Computed values

orthorhombic ZnInScSe3 (Cmcm), (110) face, 11.2 Å film | DFT-PBEsol | ionization potential 5.16 eV
orthorhombic NiBaO2 (Cmcm), (100) face, 11.3 Å film | GAM (remark: doubtful: it includes the strain energy of another functional's geometry) | surface energy 1.08 J/m²
rhombohedral AlMo4Nb2Ti (R-3m), point defect Re_Mo (14-fold site), 1 in 16 | SOGGA | density of states within about 0.4 eV of the Fermi level 0.932 states/eV per atom
rhombohedral SrBaCl4 (R-3m) | DFT-PBEsol | lowest optical phonon at the zone centre (negative if imaginary) 56.80 cm⁻¹ | mean electronic relative permittivity 3.038 | long-wavelength refractive index (mean over directions) 1.743 | birefringence (extraordinary less ordinary index) 0.001
Sc3Si5 (P31m), neutral Si vacancy (6-fold site), 24-atom cell, Sc-rich | DFT-PBEsol | defect formation energy -0.12 eV
LiLuTe2 (R-3m) | MS-PBEl (remark: doubtful: it includes the strain energy of another functional's geometry) | energy of formation -1.28 eV per atom
C14 Laves phase EuMg2 | DFT-HSE06 | density of states within about 0.4 eV of the Fermi level 0.627 states/eV per atom | spin polarisation near the Fermi level 5.63 % | largest spin moment on one atom 7.128 μB
TiMoVO6 (P42nm), (100) surface, 9.4 Å film | DFT (LDA) | ionization potential 5.88 eV
hexagonal Ga3NiRu2Zr3 (P-62m), (10-10) face, 18.4 Å film | DFT-HSE06 | density of states within about 0.2 eV of the Fermi level 0.532 states/eV per atom
CdCl2-type cobalt(II) chloride (R-3m), two-dimensional structure, 2 layers | r²SCAN+rVV10 | largest spin moment on one atom 2.625 μB
tetragonal Cu8Ti (I4/mmm), (100) face, 7.7 Å film | EAM (force field) | surface energy 1.69 J/m²
monoclinic Fe4ZrHf2Ge4 (C2/m), point defect Zr_Hf^{0}, 33-atom cell | r²SCAN+rVV10 (remark: doubtful: the cells may differ in a second way, such as a distortion that only some of them made, so their differences needn't come from the stated change) | density of states within about 0.4 eV of the Fermi level 0.499 states/eV per atom | spin polarisation near the Fermi level -33.58 %
ScCoH3 (Cmcm), (100) surface, 5.2 Å film | DFT-r2SCAN (remark: doubtful) | work function 2.92 eV
tetragonal Ti4HfC5 (I4/m), point defect v_C^{0} (next to 1 Hf and 5 Ti), 40-atom cell, from the pure elements | optB88-vdW (remark: doubtful: it includes the strain energy of another functional's geometry) | defect formation energy 0.97 eV
andalusite (Al2SiO5), point defect Bi_Si, 1 in 4 | rVV10 (remark: doubtful) | net spin moment of the cell 0.500 μB | largest spin moment on one atom 0.095 μB
LaMnAl3 (Pm-3m), neutral N interstitial, 40-atom cell, from the pure elements | PET-OMat-S (machine-learned potential) | defect formation energy -0.68 eV
rhombohedral FeLa2LiO6 (R-3), point defect Ga_Fe, 1 in 4 | DFT-HSE06 (remark: not the ground state) | computed widest gap near the Fermi level 1.711 eV | computed gap between filled and empty levels 0.000 eV | net spin moment of the cell 7 μB | largest spin moment on one atom 2.744 μB
tetragonal lithium thioantimonate (I-42m), point defect W_Sb, 1 in 8 | DFT-r2SCAN | lattice constant a 5.647 Å | lattice constant c 10.91 Å | mean distance from the doped site to its 4 nearest neighbours 2.239 Å | change in volume per atom -0.231 %
orthorhombic CuPd3Fe (Cmcm), (001) face, 7.7 Å film | DFT-r2SCAN | work function 4.68 eV
hexagonal AlNiTh (P-62m) | DFT-r2SCAN | volume 19.3 Å³ per atom
bcc gold | DFT (LDA) | density of states within about 0.4 eV of the Fermi level 0.278 states/eV per atom
monoclinic Ni3Ti (C2/m), point defect Pt_Ni (site 1 of 2), 1 in 27 | DFT-r2SCAN | lattice constant a 8.790 Å | lattice constant b 5.076 Å | lattice constant c 6.870 Å | mean distance from the doped site to its 12 nearest neighbours 2.584 Å | change in volume per atom 1.360 %
tetragonal Sc2MgSi2 (P4/mbm), point defect Y_Sc, 1 in 12 | DFT-HSE06 | density of states within about 0.4 eV of the Fermi level 0.272 states/eV per atom
tetragonal PtFeTi2Sb2 (I-42d), (110) face, 4.3 Å film | DFT-HSE06 | electron affinity 3.72 eV